- NbRhNi2 (space group Pmmn): SevenNet-l3i5 (machine-learned potential) B0 215 GPa
- Ti4AuC2Sb (space group P-6m2): PET-OMat-S (machine-learned potential) B0 140 GPa
- TlMnVCl6 (space group P312): SevenNet-0 (machine-learned potential) B0 24 GPa
- HT-TiPtGe: PET-MAD-S 1.6 (machine-learned potential) B0 170 GPa
- Fe2Pd6Au (space group Fmmm): GGA-PBEsol B0 195 GPa
- Si2Ge3C3 (space group Cm): PET-OMAD-S+D3(BJ) (machine-learned potential) B0 153 GPa
- Ba3SrO3 (space group R3m): MACE-MPA-0 (machine-learned potential) B0 25 GPa
- FeCoNi3 (space group I4mm): GGA-PBEsol B0 221 GPa
- SrRh2Ga2 (space group P4/nmm): GGA-PBEsol B0 108 GPa
- LaPbSbO6 (space group P312): GGA-PBEsol B0 125 GPa
- NiAg2Cu4 (space group I4mm): EAM (force field) (remark: doubtful: it relaxed to a cell whose proportions differ from the given one's by over 8%) B0 111 GPa
- Fe5Co3Ni2 (space group C2/m): MACE-MPA-0 (machine-learned potential) B0 189 GPa
- Pd3Ni7 (space group P-6m2): GGA-PBEsol B0 214 GPa
- KNaLiLaI6 (space group R3): MACE-MPA-0 (machine-learned potential) B0 13 GPa
- Nb3V3Fe2 (space group Fmmm): MACE-MPA-0 (machine-learned potential) B0 227 GPa
- K2Ag2ZrTe4 (space group C222): HSE B0 18 GPa
- Al7P4Sb2As (space group P1): r²SCAN B0 77 GPa
- Ca6HfSe6S2 (space group I4/mmm): PET-OMAD-S (machine-learned potential) B0 46 GPa
- TaFeRhZn (space group F-43m): GGA-PBEsol B0 240 GPa
- Ta2Ru (space group Fmmm): GGA-PBEsol B0 255 GPa
- Ru3Pt5 (space group P4/mmm): GGA-PBEsol B0 307 GPa
- TaNi5 (space group Cmmm): GGA-PBEsol B0 237 GPa
- Sc6AsP2Sb3 (space group C2/m): GGA-PBEsol B0 85 GPa
- ScMo2Al4 (space group I4/mmm): HISS B0 155 GPa